An O atom (bonded to C, and to Ir of the surface) of intact adsorbed acetone on adsorbate-free Ir(111) (θ = 0.98 nm⁻²) was studied in PBEsol ΔSCF on r2SCAN+rVV10 geometries (remark: not checked against measurements), where its core-level O 1s binding-energy shift (relative to O bonded to C in gaseous acetone, after adding the adsorbate-free surface's work function) equals -0.26 eV.
An O atom (neighbours Ga at 1.84 Å (which has 4 O), Ga at 1.96 Å (5 O), Zn at 2.02 Å (4 O); 1.92 Å from the defect) at an O vacancy (charge +2; the missing O was bonded to 2 Ga and 1 Zn; nearest metals Ga at 1.9 Å, Ga at 2.0 Å, Zn at 2.2 Å, Zn at 3.1 Å and Ga at 3.2 Å) in amorphous Ga-Zn oxide (Ga:Zn = 1:1) was studied in LAK ΔSCF on r2SCAN geometries (remark: not checked against measurements; a learned potential made the glass; without the cell's charged background, about 0.2 eV higher per unit of positive charge), where its core-level O 1s binding-energy shift (relative to its element's mean in the defect-free film) equals 0.28 eV.
Within HSE06 ΔSCF on r2SCAN geometries, an O atom (of a hydroxyl; neighbours Ga at 1.91 Å (which has 5 O), In at 2.18 Å (5 O); H at 0.973 Å; 0.97 Å from the defect) at interstitial H (charge -1; as a hydroxyl; nearest metals Ga at 2.4 Å, In at 2.8 Å, In at 2.8 Å, Ga at 2.9 Å and Zn at 2.9 Å) in low-density amorphous InGaZnO4 (5.53 g/cm³) (remark: a learned potential made the glass; it may ionize in a larger cell; metals trap two of the electrons, and in HSE06 such forms are almost never as stable as charge +1; includes a lasting rearrangement of the glass; without the cell's charged background, about 0.2 eV higher per unit of positive charge) is found to have a core-level O 1s binding-energy shift (relative to its element's mean in the defect-free film) of 0.86 eV.
Within LAK ΔSCF on r2SCAN geometries, an O atom (bonded to 1 Si at 1.65 Å and 3 Mo at 2.17 to 2.44 Å; 1.5 Å into the amorphous SiO2 from the electrode's outer plane) in a stack of amorphous SiO2 layer between (110)-oriented molybdenum electrodes with an additional 1.8 oxygen atoms per square nanometre (remark: atoms' shifts narrowly missed their lab check; one small model of the interface; the stack has a lower, rebuilt form; the shift's zero is unsure by a few tenths of an eV) is found to have a core-level O 1s binding-energy shift (relative to the mean line 3 to 5.5 Å from the metal in the amorphous SiO2) of -0.85 eV.
Within HSE06 ΔSCF on r2SCAN geometries, an O atom (neighbours Ga at 2.03 Å (which has 5 O), Zn at 2.07 Å (4 O), In at 2.13 Å (6 O), In at 2.25 Å (5 O); 2.52 Å from the defect) at an O vacancy holding two H (charge 0; as two H on metals; the missing O was bonded to 2 In and 1 Ga; nearest metals Ga at 1.8 Å, In at 2.1 Å, Zn at 3.0 Å, In at 3.2 Å and Zn at 3.4 Å) in a-In–Ga–Zn–O with cation ratio In:Ga:Zn = 5:1:6 (remark: not checked against measurements; a learned potential made the glass; includes a lasting rearrangement of the glass) is found to have a core-level O 1s binding-energy shift (relative to its element's mean in the defect-free film) of -0.48 eV.
An O atom (neighbours Ga at 1.82 Å (which has 4 O), Zn at 1.85 Å (4 O), In at 2.22 Å (4 O); 3.37 Å from the defect) at an O vacancy (charge 0; the missing O was bonded to 3 In and 1 Ga; nearest metals Ga at 1.5 Å, In at 1.8 Å, In at 2.3 Å, In at 2.8 Å and In at 3.8 Å) in a-In–Ga–Zn–O with cation ratio In:Ga:Zn = 4:1:1 was studied in r2SCAN ΔSCF (remark: not checked against measurements; a learned potential made the glass), where its core-level O 1s binding-energy shift (relative to its element's mean in the defect-free film) equals 0.15 eV.
Within HSE06 ΔSCF, an O atom (bonded to 4 Hf at 2.04 to 2.25 Å; 4.5 Å into the amorphous HfO2 from the SiO2/HfO2 interface nearest the channel's upper face) in a stack of HfO2/nitrided SiO2/Si(001) (remark: atoms' shifts narrowly missed their lab check; one small model of the interface; includes this model's interface dipole) is found to have a core-level O 1s binding-energy shift (relative to the mean line inside the amorphous SiO2 on the channel's upper face) of -0.94 eV.
Within HSE06 ΔSCF, an O atom (bonded to 2 Hf at 2.05 to 2.09 Å and 1 La at 2.25 Å; bonded to the added La; 2.0 Å into the monoclinic HfO2 from the interface) at an O vacancy with 2 La in place of 2 Hf beside it (charge 0; 0.9 Å into the monoclinic HfO2 from the interface) in a stack of monoclinic HfO2(001) on amorphous SiO2 (remark: atoms' shifts narrowly missed their lab check; one small model of the interface; includes a wider rearrangement of the stack) is found to have a core-level O 1s binding-energy shift (relative to the mean line inside the monoclinic HfO2 without the defect) of -0.43 eV.
La_{Al}–H_{i} in sapphire (aluminum oxide) (charge -1, atom: O with 3 Al at 1.74 to 1.91 Å, 1 La at 2.16 Å and 1 O at 2.27 Å, 2.0 Å from the defect) was studied in PBEsol ΔSCF on r2SCAN geometries (remark: such values missed their lab check), where its core-level O 1s binding-energy shift (relative to the perfect crystal) equals -1.23 eV.
Within r2SCAN ΔSCF, an O atom (neighbours Zn at 1.93 Å (which has 4 O), Zn at 2.11 Å (4 O), In at 2.18 Å (5 O), In at 2.33 Å (5 O); 2.49 Å from the defect) at an O vacancy (charge +2; the missing O was bonded to 1 In and 3 Zn; nearest metals Zn at 2.2 Å, In at 2.3 Å, Zn at 2.5 Å, Zn at 2.5 Å and Zn at 3.4 Å) in a-In–Ga–Zn–O with cation ratio In:Ga:Zn = 3:1:2 (remark: not checked against measurements; a learned potential made the glass; without the cell's charged background, about 0.2 eV higher per unit of positive charge) is found to have a core-level O 1s binding-energy shift (relative to its element's mean in the defect-free film) of 0.19 eV.
Within PBEsol ΔSCF on HSE06 geometries, an O atom (bonded to 2 Si at 1.58 to 1.81 Å with an angle of 139°; 0.0 Å from the defect's centre; 4.0 Å into the amorphous SiO2 from the interface) at an O dangling bond (backed by one Si) (charge -1; 4.0 Å into the amorphous SiO2 from the interface) in a stack of SiO2 on (001) silicon (remark: atoms' shifts narrowly missed their lab check; one small model of the interface) is found to have a core-level O 1s binding-energy shift (relative to the mean line inside the amorphous SiO2 without the defect) of -2.48 eV, an initial-state part of the O 1s shift (relative to the mean line inside the amorphous SiO2 without the defect) of -2.09 eV and a final-state (screening) part of the O 1s shift (relative to the mean line inside the amorphous SiO2 without the defect) of -0.39 eV.
Within PBEsol ΔSCF on r2SCAN geometries, Na_{Zn}–H_{i} in zinc(II) oxide (charge 0, atom: O with 1 H at 0.98 Å, 3 Zn at 2.10 to 2.11 Å and 1 Na at 2.27 Å, 1.0 Å from the defect) (remark: such values missed their lab check) is found to have a core-level O 1s binding-energy shift (relative to the perfect crystal) of 1.65 eV.
Within PBEsol ΔSCF on r2SCAN+rVV10 geometries, an O atom (bonded to N, and to Ti of the surface) of intact adsorbed NO on bare C54-phase TiSi2(001) (θ = 0.64 nm⁻²) (remark: not checked against measurements; the thin slab distorts; the surface is metastable, as it has a lower form; at best metastable, as a reacted form is lower) is found to have a core-level O 1s binding-energy shift (relative to O bonded to 2 H in gaseous H2O, after adding the adsorbate-free surface's work function) of -5.00 eV.
An O atom (bonded to N) of intact adsorbed N2O on a-HfO2 with OH coverage of 6.7 nm⁻² (θ = 0.84 nm⁻²) was studied in r2SCAN ΔSCF on r2SCAN+rVV10 geometries (remark: not checked against measurements; one small patch, and a learned potential made the glass; less sure, as electrons probably drifted into a level that the hole pulls down), where its core-level O 1s binding-energy shift (relative to O bonded to N in gaseous N2O) equals -1.63 eV and its final-state (screening) part of the O 1s shift (relative to O bonded to N in gaseous N2O) equals -1.91 eV.
An O atom (bonded to 2 Hf at 2.08 Å and 1 La at 2.57 Å; 0.3 Å into the amorphous La2O3 from the interface) in a stack of a-La2O3/a-HfO2 stack was studied in PBEsol ΔSCF on HSE06 geometries (remark: atoms' shifts narrowly missed their lab check; one small model of the interface), where its core-level O 1s binding-energy shift (relative to the mean line inside the amorphous La2O3) equals 0.84 eV, its initial-state part of the O 1s shift (relative to the mean line inside the amorphous La2O3) equals 0.67 eV and its final-state (screening) part of the O 1s shift (relative to the mean line inside the amorphous La2O3) equals 0.17 eV.
An O atom (bonded to 2 Hf at 2.11 to 2.27 Å and 2 Zr at 2.15 to 2.22 Å; 2.5 Å from the defect's centre; 5.0 Å into the orthorhombic Hf0.5Zr0.5O2 from the interface) at an O vacancy (charge 0; 5.7 Å into the orthorhombic Hf0.5Zr0.5O2 from the interface) in a stack of Hf0.5Zr0.5O2 (orthorhombic, (100) orientation) on SiO2 (amorphous) was studied in HSE06 ΔSCF (remark: atoms' shifts narrowly missed their lab check; one small model of the interface; the alloy is an ordered stand-in), where its core-level O 1s binding-energy shift (relative to the same atom without the defect) equals 0.04 eV.